formula; case; theory; remark; result
amorphous In-Ga-Zn oxide (In:Ga:Zn = 2:1:3); "Zn atom (bonded to 4 O; 2.61 Å from the defect) (the lower in coupling of 2 such) at an O vacancy holding two H (charge +2; as one H on metal and a hydroxyl; the missing O was bonded to 3 In and 1 Zn; nearest metals In at 2.0 Å, Zn at 2.3 Å, In at 2.4 Å, In at 2.8 Å and Zn at 2.8 Å)"; r²SCAN; "such values missed their lab check; a learned potential made the glass"; "zinc-67 quadrupolar coupling C_Q -10.3 MHz; electric field gradient asymmetry parameter 0.09"
In-Ga-Zn oxide (amorphous, 5:1:3 metal atomic ratio); "Zn atom (bonded to 5 O; 2.85 Å from the defect) at interstitial H (charge -1; as a hydroxyl; nearest metals Zn at 2.5 Å, Zn at 2.8 Å, In at 2.8 Å, In at 2.8 Å and Zn at 2.8 Å)"; r²SCAN; "such values missed their lab check; a learned potential made the glass; it may ionize in a larger cell; metals trap two of the electrons, and in HSE06 such forms are almost never as stable as charge +1; includes a lasting rearrangement of the glass"; "zinc-67 quadrupolar coupling C_Q 17.6 MHz; electric field gradient asymmetry parameter 0.85"
amorphous Ga-Zn oxide (Ga:Zn = 1:2); "Zn atom (bonded to 4 O; 3.82 Å from the defect) at an O vacancy (charge 0; the missing O was bonded to 2 Ga and 2 Zn; nearest metals Ga at 1.5 Å, Zn at 1.5 Å, Ga at 1.9 Å, Zn at 2.9 Å and Ga at 3.5 Å)"; LAK on r2SCAN geometries; "such values missed their lab check; a learned potential made the glass"; zinc-67 quadrupolar coupling C_Q 15.0 MHz
amorphous Ga-Zn oxide (Ga:Zn = 1:1); Zn atom (bonded to 4 O at 1.93 to 2.09 Å), defect-free, quenched sample 5; r²SCAN; "such values missed their lab check; a learned potential made the glass"; "zinc-67 quadrupolar coupling C_Q 21.3 MHz; electric field gradient asymmetry parameter 0.35"
amorphous gallium-zinc oxide (2:1 Ga:Zn); "Zn atom (bonded to 4 O and 1 H; to 5 O without the defect; 2.00 Å from the defect) at an O vacancy holding one H (charge -1; as H on metal; the missing O was bonded to 2 Ga and 1 Zn; nearest metals Ga at 1.7 Å, Zn at 2.0 Å, Ga at 2.5 Å, Zn at 3.0 Å and Ga at 3.1 Å)"; LAK on r2SCAN geometries; "such values missed their lab check; a learned potential made the glass; metals trap two of the electrons"; zinc-67 quadrupolar coupling C_Q 33.5 MHz
amorphous indium-zinc oxide (1:2 In:Zn); "Zn atom (bonded to 4 O; 3.79 Å from the defect) at an O vacancy holding one H (charge +1; as H on metal; the missing O was bonded to 3 In and 2 Zn; nearest metals Zn at 1.9 Å, In at 2.1 Å, In at 2.5 Å, In at 2.7 Å and Zn at 2.7 Å)"; r²SCAN; "such values missed their lab check; a learned potential made the glass"; "zinc-67 quadrupolar coupling C_Q -17.2 MHz; electric field gradient asymmetry parameter 0.85"
amorphous indium-zinc oxide (1:3 In:Zn); "Zn atom (bonded to 4 O; 3.31 Å from the defect) at an O vacancy holding one H (charge +1; as H on metal; the missing O was bonded to 1 In and 3 Zn; nearest metals Zn at 1.8 Å, Zn at 2.0 Å, In at 2.4 Å, Zn at 2.5 Å and Zn at 3.0 Å)"; LAK on r2SCAN geometries; "such values missed their lab check; a learned potential made the glass"; zinc-67 quadrupolar coupling C_Q 17.9 MHz
In-Ga-Zn oxide (amorphous, 2:1:1 metal atomic ratio); "Zn atom (bonded to 4 O; 3.61 Å from the defect) at an O vacancy (charge +2; the missing O was bonded to 3 In and 1 Ga; nearest metals In at 2.2 Å, In at 2.3 Å, Ga at 2.4 Å, In at 2.5 Å and In at 3.3 Å)"; LAK on r2SCAN geometries; "such values missed their lab check; a learned potential made the glass; the sign means little, as η is near 1"; zinc-67 quadrupolar coupling C_Q -16.2 MHz
In-Ga-Zn oxide (amorphous, 1:3:6 metal atomic ratio); "Zn atom (bonded to 4 O; to 5 O without the defect; 3.78 Å from the defect) at an O vacancy with one H 4.0 Å away (charge -1; as H on metal; the missing O was bonded to 2 Ga and 2 Zn; the metals nearest to the vacant site are Ga at 1.3 Å, Zn at 1.8 Å, Zn at 2.0 Å, Zn at 3.1 Å and Ga at 3.6 Å)"; HSE06 on r2SCAN geometries; "such values missed their lab check; a learned potential made the glass; metals trap two of the electrons, and in HSE06 such forms are almost never as stable as charge +1; includes a lasting rearrangement of the glass"; zinc-67 quadrupolar coupling C_Q -13.7 MHz
amorphous gallium-zinc oxide (1:5 Ga:Zn); "Zn atom (bonded to 4 O; 3.04 Å from the defect) at interstitial H (charge -1; as a hydroxyl; nearest metals Zn at 2.3 Å, Zn at 2.5 Å, Zn at 2.8 Å, Zn at 3.0 Å and Zn at 3.4 Å)"; r²SCAN; "such values missed their lab check; a learned potential made the glass; metals trap two of the electrons, and in HSE06 such forms are almost never as stable as charge +1; includes a lasting rearrangement of the glass"; "zinc-67 quadrupolar coupling C_Q 21.3 MHz; electric field gradient asymmetry parameter 0.46"
amorphous In-Ga-Zn oxide (In:Ga:Zn = 1:3:2); "Zn atom (bonded to 4 O; 3.57 Å from the defect) at interstitial H (charge -1; as H on metal; nearest metals Zn at 1.8 Å, In at 2.0 Å, Zn at 2.0 Å, Ga at 3.1 Å and Zn at 3.6 Å)"; r²SCAN; "such values missed their lab check; a learned potential made the glass; usually not the lowest form at this charge; includes a lasting rearrangement of the glass"; "zinc-67 quadrupolar coupling C_Q 26.3 MHz; electric field gradient asymmetry parameter 0.35"
In-Ga-Zn oxide (amorphous, 1:1:2 metal atomic ratio); "Zn atom (bonded to 3 O and 1 H; to 4 O without the defect; 1.72 Å from the defect) at an O vacancy holding one H (charge +1; as H on metal; the missing O was bonded to 1 Ga and 3 Zn; nearest metals Zn at 1.8 Å, Zn at 1.8 Å, Zn at 2.2 Å, Ga at 2.7 Å and Zn at 3.3 Å)"; HSE06 on r2SCAN geometries; "such values missed their lab check; a learned potential made the glass"; zinc-67 quadrupolar coupling C_Q 25.4 MHz